Calculated properties

GaSnBi (I4mm) was studied in r²SCAN, where its volume equals 27 A^3/atom.